Simulation summary

clean TiN (100) facet, reaction Ru(dmbd)(CO)3 → Ru(CO)3* + dmbd* (Ru(dmbd)(CO)3 = tricarbonyl(2,3-dimethylbutadiene)ruthenium) at a full inhibitor layer of butylphosphonic acid (bound by BuPO3H2 → PC4H10O3* + ½ H2; 5.6 per nm²), 1.78 nm² supercell, gas pressure 10 Pa by transition-state theory on r2SCAN+rVV10 (remark: not checked against measurements; a structure isn't fully relaxed; a surface atom is drawn up, over an unknown barrier; from a constrained structure, not a true saddle; its electronic state is in doubt; the inhibitors move aside, over an unknown barrier; with estimated vibrations) → lg(A/s⁻¹) for the forward reaction of the adsorbed reactant, T = 250 °C 11.1, base-10 logarithm of the unimolecular rate constant from the adsorbed state in s⁻¹ at 250 °C -80.1
clean (110) surface of tungsten, reaction [S]* + Mo(PhEt)2 → [S]Mo(PhEt)* + PhEt (Mo(PhEt)2 = bis(ethylbenzene)molybdenum) at a full inhibitor layer of butanethiol (bound by BuSH → C4H9* + S* + ½ H2; 2.7 per nm²), 1.48 nm² supercell, gas pressure 10 Pa by transition-state theory on r2SCAN+rVV10 (remark: not checked against measurements; from a constrained structure, not a true saddle; with estimated vibrations) → lg(A/s⁻¹) for the forward reaction of the adsorbed reactant, T = 250 °C 11.6, base-10 logarithm of the unimolecular rate constant from the adsorbed state in s⁻¹ at 250 °C -9.6
non-crystalline SiO2 with 4.1 surface OH groups per square nanometer, reaction O-[C3H9Si]* + Mo(NtBu)2(NMe2)2 → O-Mo(NtBu)2(NMe2)* + [C3H9Si]NMe2 (Mo(NtBu)2(NMe2)2 = bis(tert-butylimido)bis(dimethylamido)molybdenum) at a full inhibitor layer of (dimethylamino)trimethylsilane (bound by SiMe3(NMe2) + H* → SiC3H9* + C2H7N; 2.8 per nm²), less one molecule per cell,, 1.45 nm² supercell, gas pressure 10 Pa by transition-state theory on r2SCAN+rVV10 (remark: not checked against measurements; an unconfirmed saddle; one patch of a glass that a learned potential made; the slab has a lower form; with estimated vibrations) → lg(A/s⁻¹) for the forward reaction of the adsorbed reactant, T = 250 °C 11.3, base-10 logarithm of the unimolecular rate constant from the adsorbed state in s⁻¹ at 250 °C -9.1
amorphous Al2O3 with 7.2 OH per nm², reaction tBuCOOH → O2CtBu* + H* (by O-H scission; tBuCOOH = pivalic acid), 1.11 nm² cell, gas at 10 Pa by transition-state theory on r2SCAN+rVV10 (remark: this method missed its lab check on sticking probabilities; includes a surface proton's move; one patch of a glass that a learned potential made; the slab has a lower form; with estimated vibrations) → lg(A/s⁻¹) for the forward reaction of the adsorbed reactant, T = 250 °C 12.8, base-10 logarithm of the unimolecular rate constant from the adsorbed state in s⁻¹ at 250 °C 9.6
bare Mo(110), reaction Ru(dmbd)(CO)3 → Ru(dmbd)(CO)2* + CO* (Ru(dmbd)(CO)3 = tricarbonyl(2,3-dimethylbutadiene)ruthenium), 1.12 nm² cell, gas at 10 Pa by transition-state theory on r2SCAN+rVV10 (remark: this method missed its lab check on sticking probabilities; a lower path may exist) → lg(A/s⁻¹) for the forward reaction of the adsorbed reactant, T = 250 °C 12.9, base-10 logarithm of the unimolecular rate constant from the adsorbed state in s⁻¹ at 250 °C 9.3
clean (0001) surface of ruthenium, reaction Ru(tmm)(CO)3 → Ru(tmm)(CO)2* + CO* (Ru(tmm)(CO)3 = tricarbonyl(trimethylenemethane)ruthenium) at a full inhibitor layer of butanal (bound by butanal → C4H7O* + ½ H2; 3.8 per nm²), less one molecule per cell,, 1.57 nm² supercell, gas pressure 10 Pa by transition-state theory on r2SCAN+rVV10 (remark: not checked against measurements; from a constrained structure, not a true saddle; the inhibitors move aside, over an unknown barrier; the top may be a constrained point on the way into the layer; with estimated vibrations) → lg(A/s⁻¹) for the forward reaction of the adsorbed reactant, T = 250 °C 12.8, base-10 logarithm of the unimolecular rate constant from the adsorbed state in s⁻¹ at 250 °C 7.8
bare Cu(111), reaction Ru(EtCp)2 → Ru(EtCp)* + EtCp* (Ru(EtCp)2 = bis(ethylcyclopentadienyl)ruthenium) at a full inhibitor layer of aniline (bound by aniline → C6H6N* + ½ H2; 5.4 per nm²), less one molecule per cell,, 1.48 nm² cell, gas at 10 Pa by transition-state theory on r2SCAN+rVV10 (remark: not checked against measurements; a surface atom is drawn up, over an unknown barrier; from a constrained structure, not a true saddle; the top may be a constrained point on the way into the layer; with estimated vibrations) → lg(A/s⁻¹) for the forward reaction of the adsorbed reactant, T = 250 °C 13.9, base-10 logarithm of the unimolecular rate constant from the adsorbed state in s⁻¹ at 250 °C -36.4
amorphous Si3N4 with surface densities of 4.3 NH2 and 4.3 NH per nm², reaction N-[C3H7Cl2Si]* + Ru(EtCp)2 → N-Ru(EtCp)* + [C3H7Cl2Si]EtCp (Ru(EtCp)2 = bis(ethylcyclopentadienyl)ruthenium) at a full inhibitor layer of trichloro(propyl)silane (bound by Si(nPr)Cl3 + H* → SiC3H7Cl2* + HCl; 2.6 per nm²), less one molecule per cell,, 1.16 nm² supercell, gas pressure 10 Pa by transition-state theory on r2SCAN+rVV10 (remark: not checked against measurements; a spectator ligand has slipped on or left its metal; from a constrained structure, not a true saddle; its edge-sharing tetrahedra may be unusually reactive; one patch of a glass that a learned potential made; the slab has a lower form; with estimated vibrations) → lg(A/s⁻¹) for the forward reaction of the adsorbed reactant, T = 250 °C 12.9, base-10 logarithm of the unimolecular rate constant from the adsorbed state in s⁻¹ at 250 °C -22.7
non-crystalline HfO2 with 6.7 surface OH groups per square nanometer, reaction C3H9Si* + H2O → C3H10OSi + H* at a full inhibitor layer of chlorotrimethylsilane (bound by SiMe3Cl + H* → SiC3H9* + HCl; 2.5 per nm²), 1.19 nm² supercell, gas pressure 10 Pa by transition-state theory on r2SCAN+rVV10 (remark: this method missed its lab check on layers' densities and losses; one patch of a glass that a learned potential made; with estimated vibrations) → lg(A/s⁻¹) for the forward reaction of the adsorbed reactant, T = 250 °C 12.4, base-10 logarithm of the unimolecular rate constant from the adsorbed state in s⁻¹ at 250 °C -7.5